Calculated properties

TASK predicts that a Sb-substituted Si dangling-bond center (two C and one N back-bond neighbors) near the interface of nitrided SiO2 with the (11-20) face of 4H-SiC (0.7 Å into the 4H-SiC from interface 1) (remark: one site in one model; one charge is only metastable; its depth differs with its charge; the same calculation in HSE06 missed its lab check) has a trap energy E_T − E_V for the -1/-2 transition, with E_V of 4H-SiC of 3.70 eV. r2SCAN+rVV10//rev-vdW-DF2 gives Al(C2H5)2(dmap) adsorbed on Al-terminated Ni2Al3(10-11) (dmap: 1-dimethylamino-2-propoxide) (remark: the same calculation in rev-vdW-DF2 missed its lab check on binding energies) an adsorption free energy in the harmonic approximation at 200 °C and 10 Pa of -0.61 eV, an adsorption free energy in the harmonic approximation at 300 °C and 10 Pa of -0.32 eV and an adsorption free energy in the harmonic approximation at 400 °C and 10 Pa of -0.03 eV. scalar-relativistic CCSD(T) predicts that an isolated neutral Os–Tl atom pair (lowest state found, impact parameter b = 0, vs. E_cm) (remark: not checked against measurements) has an apsis of the collision at 300 eV of 1.037 Å. r2SCAN+rVV10 gives an orthorhombic (Pca2_1) Hf0.5Zr0.5O2(001) ferroelectric capacitor with Ti-terminated TiN(111) electrodes at zero bias (8 cation planes thick, ordered alloy, rock-salt TiN strained to fit the film, abrupt single-domain model, polarization counted from cubic fluorite, polarized from bottom to top, with one added O atom between cation planes 7 and 8 from the bottom, one per 79 Å², neutral cell, planes counted from the interface that the polarization points away from) (remark: not checked against measurements; the added atom left the layer that it was put in; the film became distorted at an interface) an average atoms-in-molecules (AIM) charge per cation in cation layer 1 of 2.19 e, an average atoms-in-molecules (AIM) charge per cation in cation layer 2 of 2.67 e, an average atoms-in-molecules (AIM) charge per cation in cation layer 3 of 2.67 e, an average atoms-in-molecules (AIM) charge per cation in cation layer 4 of 2.67 e, an average atoms-in-molecules (AIM) charge per cation in cation layer 5 of 2.67 e and an average atoms-in-molecules (AIM) charge per cation in cation layer 6 of 2.66 e. rev-vdW-DF2 gives Ru(PhEt)(chd) adsorbed on Ru(10-15) precovered with 1.2 PhEt per nm² (1.69 nm² cell, PhEt: ethylbenzene, chd: 1,3-cyclohexadiene) (remark: an adsorbate's ring lies on the surface, and has nearly left its metal) an adsorbate net charge from Bader charge analysis of -0.88 e, a Δφ on adsorption of -0.38 eV and an ω_max of the adsorbate (harmonic) of 3100 1/cm. transition-state theory on rev-vdW-DF2//r2SCAN+rVV10 gives the reaction SiH2Cl2(g) + H* → SiH2Cl* + HCl(g) (exchange with a surface group; the molecule's Cl atom bonds to the surface group's H atom, and the rest of the molecule stays on the surface) at a surface In atom on H-covered InN(0001) (H on three top atoms in four, 1.30 nm² cell) (remark: not checked against measurements; other bonds change too; the products lie above the transition state) a decadic logarithm of the rate per available site in 1/s, from the gas phase over the barrier, at 1 Torr and 400 °C of 0.1, a decadic logarithm of the rate per available site in 1/s, from the gas phase over the barrier, at 1 Torr and 550 °C of 0.5 and a decadic logarithm of the rate per available site in 1/s, from the gas phase over the barrier, at 1 Torr and 700 °C of 0.8. DFT (r2SCAN) predicts that a Zn atom (bonded to 5 O; to 4 O without the defect; 3.73 Å from the defect) at interstitial H (charge -1; as a hydroxyl; nearest metals Zn at 2.4 Å, Zn at 2.4 Å, Zn at 2.4 Å, Zn at 2.4 Å and In at 2.5 Å) in amorphous indium-zinc oxide (1:2 In:Zn) (remark: not checked against measurements; a learned potential made the glass; it may ionize in a larger cell; metals trap two of the electrons, and in HSE06 such forms are almost never as stable as charge +1; without the cell's charged background, about 0.2 eV higher per unit of positive charge; with the core hole its sign may differ) has an initial-state chemical shift of the Zn 1s binding energy from its mean in the defect-free film of -0.04 eV and an initial-state Zn 1s core-level binding energy shift relative to the same atom in the defect-free structure of -0.24 eV. DFT (r2SCAN) gives the Sn–vacancy pair moving on the Zn sublattice in cubic zinc(II) sulfide (path: the lowest for long-range travel, charge 0) (remark: a rival form or path lies close; not checked against measurements) a migration barrier at a hydrostatic volumetric strain of -1.5% of 1.369 eV, a migration barrier at a hydrostatic volumetric strain of +1.5% of 1.306 eV, an E_m at -2% biaxial (001) in-plane strain, most favourable orientation of 1.258 eV, an E_m at +2% biaxial (001) in-plane strain, most favourable orientation of 1.239 eV, an E_m under [110] uniaxial stress at -1% strain (most favourable orientation) of 1.300 eV and an E_m under [110] uniaxial stress at +1% strain (most favourable orientation) of 1.314 eV. DD-r2SCAN predicts that substitutional Ti on the In site in indium(III) phosphide (total magnetization (μB): 0 for q = +1, 1 for q = 0) (remark: such values missed their lab check) has a full width at half maximum of the emission band at 0 K for electron capture at charge +1 of 0.16 eV and an emission linewidth at 0 K for hole capture by the 0 charge state of 0.17 eV. hybrid DFT (HSE06) gives substitutional Os on the Al site in corundum (aluminium oxide) (charge 0, spin 1/2, about C3 symmetry, nucleus: O with 4 Al at 1.84 to 1.98 Å, 3.85 Å from the atom with the most spin, mean of 3 alike) a ¹⁷O A_iso of -1.46 MHz, an electron–nuclear dipolar coupling constant T for ¹⁷O (A∥ = A_iso + 2T) of -0.40 MHz, a ¹⁷O nuclear quadrupole coupling e²Qq/h of 2.27 MHz, a quadrupole asymmetry parameter of 0.40, a spin-up minus spin-down electron count in the atom's Voronoi cell of 0.001 electrons and a p-orbital spin population in the atom's PAW sphere of 0.001 electrons. rev-vdW-DF2//r2SCAN+rVV10 predicts that the reaction O-InMe(dmp)* + H2O → O-In(OH)(dmp)* + CH4 (co-reactant's ligand exchange; following O-H* + InMe2(dmp) → O-InMe(dmp)* + CH4; the grafted In is bonded to one O and one OH of the surface; dmp = 3-dimethylaminopropyl) on wurtzite-phase ZnO(0001) ALD starting surface with 5.6 bridging hydroxyls (OH) per nm² (in-plane supercell area 1.08 nm²) (remark: r2SCAN+rVV10 missed its lab check on barriers; a higher saddle may lie on the way; other bonds change too; the polar slab has an unscreened field; the reference surface relaxed to a lower form) has an activation energy from the adsorbed state of 1.40 eV, a transition-state energy relative to the separated reactants of 0.44 eV, a reverse barrier from the adsorbed products of 1.01 eV and an E_a,overall incl. desorption (largest energy increase from any state to a later one) of 1.40 eV. r2SCAN+rVV10 predicts that the band of the antisymmetric deformation of CH3 bonded to Si (6 modes per cell) at the reacting site after the step SiHMe3 → SiMe3* + H* on bare iridium (111) substrate (1.0 nm² per periodic cell) (remark: such values missed their lab check in r2SCAN+rVV10; the product may have lower forms) has a harmonic freq. (intensity-weighted avg.) of 1430 1/cm and a harmonic wavenumber with deuterium substituted for hydrogen of 1032 1/cm. rev-vdW-DF2 gives H2 on PF3/Mo(110) at a precoverage of 3.6 PF3/nm² (slab cell with a surface area of 1.12 nm²) (remark: it may split as it lands) an adsorbate net charge from Bader charge analysis of -0.10 e, a Δφ on adsorption of 0.12 eV and an ω_max of the adsorbate (harmonic) of 2690 1/cm. hybrid DFT (HSE06) gives a N–vacancy defect pair (N_O–V_In) in bixbyite indium sesquioxide in Ia-3 (In site type: 6 × O at mean 2.19 Å, spin polarization 0 μB at q = +2 and 1 μB at q = +1) (remark: it has rearranged away from the named sites; one charge is never the lowest (negative U); the host also self-traps holes; such barriers missed their lab check, and real ones can be far lower) a classical barrier for hole capture at charge state +1 (configuration-coordinate diagram) of 0.16 eV. G₀W₀@r2SCAN + r2SCAN+rVV10 relaxation energies gives Pd in an interstitial position in arsenic(III) selenide in C2/m (remark: a lower state may be missing; less sure for a partly filled d or f shell; a charge may not be stable; not converged with the cell's size; not checked against measurements) a charge-state transition level (2+/0) referenced to the VBM of 0.23 eV. r2SCAN+rVV10 gives F_O at a singly Al-coordinated O dangling-bond site near the amorphous Al2O3/1L-WSe2 interface (1.0 angstroms inside the Al2O3 (amorphous) from interface 2) (remark: one site in one model; a nearby site is lower; a lower state of another sort isn't counted; includes a wider rearrangement of the stack; the defect moves or rebonds away from this site; not checked against measurements) a passivation reaction energy (negative if exothermic) exchanging atoms with F2 molecules and O2 molecules (Fermi level at mid-gap of monolayer WSe2) of -2.42 eV. r2SCAN+rVV10 predicts that the etch step (*Si)(*SiH)SiF2 + F2(g) → (*SiH)SiF3 + *SiF (F2 breaking the Si-Si back bond; once the site has reacted with 1 HF) on Si(110), with one H on each top Si atom (1.25 nm² cell) (remark: not checked against measurements) has a reaction energy ΔE_r (product relative to isolated reactants) of -8.57 eV. harmonic transition-state theory on RPBE//rev-vdW-DF2 gives the reaction AlI3* → AlI2* + I* on Al-terminated Al3Ta(110) precovered with 17.2 Al per nm² (1.4 nm² cell) (remark: may be too fast, as any rise to the separated fragments isn't counted) a log10(k_f/s⁻¹) at 200 °C of 12.2, a log10(k_f/s⁻¹) at 300 °C of 12.2, a log10(k_f/s⁻¹) at 400 °C of 12.3 and a log10 of the reaction probability per gas-surface collision at 300 °C of -0.8. r2SCAN on r2SCAN+rVV10 geometries gives a surface Hf atom (bonded to 3 O and 3 F, and to O of the adsorbate; 2.7 Å below the adsorbate-free surface's top heavy atom) beside intact adsorbed Mo(CO)6 on amorphous HfO2 with 6.7 F atoms/nm² (coverage 0.84 × 10¹⁴ cm⁻²) (remark: one small patch, and a learned potential made the glass; the surface is metastable, as it has a lower form) a Bader atomic charge q(Hf) in the electronic ground state of 2.69 e and a q_Bader(Hf) with the core hole (hole charge included) of 2.85 e. DFT (r2SCAN) gives an O atom (of a hydroxyl; neighbours Zn at 1.97 Å (which has 4 O), Zn at 2.07 Å (4 O), In at 2.27 Å (5 O); H at 0.969 Å; 0.97 Å from the defect) at interstitial H (charge +1; as a hydroxyl; nearest metals Zn at 2.4 Å, Zn at 2.5 Å, Zn at 2.7 Å, In at 2.8 Å and Zn at 3.0 Å) in amorphous In-Zn oxide (In:Zn = 1:3) (remark: such values missed their lab check; a learned potential made the glass) a nuclear quadrupole coupling constant C_Q of ¹⁷O of -6.65 MHz and a η (EFG) of 0.21. ωB97M-V//ωB97X-D3(BJ) (ωB97X-V for some structures) gives an intermediate formed when NiCl2 undergoes gas-phase ligand exchange with SiH2Cl2 to yield NiHCl and SiHCl3 (triplet PES, product bonds already made and reactant bonds still in place) (remark: not checked against measurements) a ΔH(298 K) relative to separated reactants of 24.5 kJ/mol. G0W0@ωB97X-D3(BJ)//ωB97X-D3(BJ) gives gaseous SnCl2(NEtMe) (name: dichloro(ethylmethylamido)tin) (remark: not checked against measurements) a vertical ionization energy from occupied level 19 (counted from the HOMO, degenerate levels as one) of 16.7 eV, a vertical ionization energy from occupied level 20 (counted from the HOMO, degenerate levels as one) of 17.2 eV, a vertical ionization energy from occupied level 21 (counted from the HOMO, degenerate levels as one) of 17.5 eV, a vertical ionization energy from occupied level 22 (counted from the HOMO, degenerate levels as one) of 20.3 eV, a vertical ionization energy from occupied level 23 (counted from the HOMO, degenerate levels as one) of 22.7 eV and a vertical ionization energy from occupied level 24 (counted from the HOMO, degenerate levels as one) of 23.6 eV. DFT (r2SCAN) predicts that a Zn atom (bonded to 4 O; 3.36 Å from the defect) at an O vacancy (charge +2; the missing O was bonded to 2 Ga and 1 Zn; nearest metals Zn at 2.1 Å, Ga at 2.4 Å, Zn at 2.9 Å, Ga at 2.9 Å and In at 3.1 Å) in InGaZnO4 with an amorphous structure (remark: such values missed their lab check; a learned potential made the glass) has an electric quadrupole interaction constant C_Q(⁶⁷Zn) of -17.0 MHz and a η (EFG) of 0.74. r2SCAN+rVV10 gives a free-standing (100) film of 6 cation layers cut from cubic (fluorite, Fm-3m) CeO2 (with 1 × (3 O replaced by 2 N) on each face per 29 Å² cell) (remark: not checked against measurements) a cation layer 1–2 spacing change vs. bulk (layer 1 at surface, avg. of both sides) of -5.8 %, a cation layer 2–3 spacing change vs. bulk (layer 1 at surface, avg. of both sides) of -0.3 % and a cation layer 3–4 spacing change vs. bulk (layer 1 at surface, avg. of both sides) of 0.0 %.